Computed values

Within DFT-HSE06, Cu₄MnSc₅ (No. 123) is found to have a theoretical Eg of 0.0 eV.